- thermal ALD of molybdenum films on Mo(110) from MoI₄, with (CH₃)₂NNH₂ as the second reactant, doses: 10 Pa for 2 s then 100 Pa for 10 s, with 5 s purges: a mean-field microkinetic model on rev-vdW-DF2 (worse than guessing on published processes) (remark: this model missed its lab check; saturation is unsure, as dense layers rebuild the surface; by-products leave only because the model's crowding weakens their binding; unlimited, CVD-like growth from an endless supply of gas, with solid C favoured; not yet steady; the outcome rests on a by-product's vapour pressure, which is very unsure) net Mo GPC at 400 °C 45 atoms/nm²
- thermal ALD of Mo5Si3 on Si-terminated Mo5Si3(110) from MoCl4, then SiCl4, then H2, doses: 10 Pa for 2 s then 100 Pa for 10 s then 100 Pa for 10 s, with 5 s purges: a mean-field microkinetic model on optB88-vdW//rev-vdW-DF2 (worse than guessing on published processes) (remark: this model missed its lab check; some by-products' volatility is assumed; no growth of Mo5Si3; that may be false, as this functional puts deposition too far uphill) net Mo GPC at 200 °C 0.00 atoms/nm², net Si GPC at 200 °C 0.00 atoms/nm², net Mo GPC at 300 °C 0.00 atoms/nm², net Si GPC at 300 °C -0.0052 atoms/nm²
- MoSi₂ deposited by thermal ALD (MoCl₅ pulse, then Si₂H₆ pulse) on Mo/Si-terminated tetragonal MoSi₂(110), doses: 10 Pa for 2 s then 100 Pa for 10 s, with 5 s purges: a mean-field microkinetic model on r2SCAN+rVV10//rev-vdW-DF2 (worse than guessing on published processes) (remark: this model missed its lab check; some by-products' volatility is assumed; no growth of MoSi2; that may be false, as this functional puts deposition too far uphill; the amount may depend on the film's assumed reach) net Mo GPC at 400 °C 0.0075 atoms/nm², net Si GPC at 400 °C 0.015 atoms/nm²
- MoF₆/H₂/NH₃ thermal ALD of Mo₂N on Mo/N-terminated β-Mo₂N(001), doses: 10 Pa for 2 s then 100 Pa for 10 s then 100 Pa for 10 s, with 5 s purges: a mean-field microkinetic model on rev-vdW-DF2 (worse than guessing on published processes) (remark: this model missed its lab check; the model lacks some of a nitride's states, so a lack of growth may be false; saturation is unsure, as dense layers rebuild the surface; no growth of Mo2N; that may be false, as this functional puts deposition too far uphill) net Mo GPC at 400 °C 0.00 atoms/nm², net N GPC at 400 °C 0.00 atoms/nm²